Within DFT (r2SCAN), TaNbP2 (Imm2) is found to have an energy relative to the C2 order of -0.471 meV/atom.

Within DFT (PBE), Sn2Cd2AsP3 (Pc) is found to have an energy relative to the C2 order of 25.12 meV/atom.

ordered NbAs0.25P0.75 (Cc) (ordered Cc structure with 50% unlike-atom pairs) was studied in DFT (PBEsol), where its energy relative to the C2 order equals -1.272 meV/atom.

Nb3AsP2 (Fdd2) was studied in DFT (PBEsol), where its energy relative to the C2 order equals 4.895 meV/atom.

Al2Ga2NP3 (Fmm2) was studied in HSE06+D3(BJ) (remark: doubtful: it includes the strain energy of another functional's geometry), where its energy relative to the C2 order equals -0.141 meV/atom.

Within revTPSS, Ti2SiGe3 (C2221) (remark: doubtful: it includes the strain energy of another functional's geometry) is found to have an energy relative to the C2 order of -5.341 meV/atom.

indium gallium aluminum antimonide (In2Ga2AlSb5) (F222) was studied in DFT (PBEsol) (remark: doubtful: it relaxed to a cell whose proportions differ from the given one's by over 8%), where its energy relative to the C2 order equals -1.542 meV/atom.

Within vdW-DF, lithium tantalum niobium oxide (Li2TaNbO6) (C2/c) (remark: doubtful: it includes the strain energy of another functional's geometry) is found to have an energy relative to the C2 order of -0.153 meV/atom.